Simulation summary

## V2O5·3H2O (space group C2)
r2SCAN+rVV10 results
ΔHf: -1.7 eV/atom

## SrLa5ZnW2O13Cl5 (space group P-1, no. 2)
r2SCAN+rVV10 results
ΔHf: -3.1 eV/atom

## Tl3Nd3WO12 (space group R3, no. 146)
DFT (r2SCAN) results
ΔHf: -2.3 eV/atom

## Cs6Ag3BiTa2Te12 (space group Fddd)
r2SCAN+rVV10 results
ΔHf: -0.7 eV/atom